At the LAK on r2SCAN geometries level, an O atom (bonded to 1 In and 2 Ga; 3.26 Å from the defect) at an O vacancy (charge 0; the missing O was bonded to 2 Ga and 1 Zn; nearest metals Ga at 2.3 Å, Zn at 2.7 Å, Ga at 3.1 Å, Ga at 3.2 Å and Zn at 3.5 Å) in amorphous InGaZnO4 (a-InGaZnO4) (remark: such values missed their lab check; a learned potential made the glass; includes a lasting rearrangement of the glass) shows a nuclear quadrupole coupling constant C_Q of ¹⁷O of 3.80 MHz.
At the HSE06 on r2SCAN geometries level, an O atom (bonded to 1 In, 1 Ga and 1 Zn; 3.28 Å from the defect) at an O vacancy holding one H (charge +1; as H on metal; the missing O was bonded to 2 In and 2 Zn; nearest metals Zn at 2.0 Å, In at 2.2 Å, Zn at 2.2 Å, In at 2.3 Å and Ga at 3.7 Å) in amorphous indium gallium zinc oxide with an atomic ratio of In:Ga:Zn = 5:1:6 (remark: such values missed their lab check; a learned potential made the glass) shows a nuclear quadrupole coupling constant C_Q of ¹⁷O of 6.41 MHz.
At the LAK on r2SCAN geometries level, an O atom (bonded to 3 In and 1 Ga; 2.92 Å from the defect) at an O vacancy holding one H (charge -1; as H on metal; the missing O was bonded to 4 In; nearest metals In at 1.7 Å, In at 1.9 Å, In at 2.2 Å, In at 3.1 Å and In at 3.7 Å) in amorphous indium gallium zinc oxide with an atomic ratio of In:Ga:Zn = 10:1:1 (remark: such values missed their lab check; a learned potential made the glass; it may ionize in a larger cell; metals trap two of the electrons, and in HSE06 such forms are almost never as stable as charge +1) shows a nuclear quadrupole coupling constant C_Q of ¹⁷O of 2.69 MHz.
At the LAK on r2SCAN geometries level, an O atom (bonded to 2 In and 2 Zn at 2.06 to 2.20 Å) in amorphous In-Zn oxide (In:Zn = 1:3) (defect-free, quenched sample 1) (remark: such values missed their lab check; a learned potential made the glass) shows a nuclear quadrupole coupling constant C_Q of ¹⁷O of -3.45 MHz.
At the r²SCAN level, an O atom (bonded to 3 In and 1 Zn; 2.61 Å from the defect) at an O vacancy holding two H (charge 0; as two H on metals; the missing O was bonded to 3 In; nearest metals In at 2.0 Å, In at 2.1 Å, In at 2.3 Å, In at 2.8 Å and In at 3.3 Å) in amorphous In-Zn-O with In:Zn = 5:1 (remark: such values missed their lab check; a learned potential made the glass) shows a nuclear quadrupole coupling constant C_Q of ¹⁷O of 2.50 MHz and an EFG tensor asymmetry of 0.87.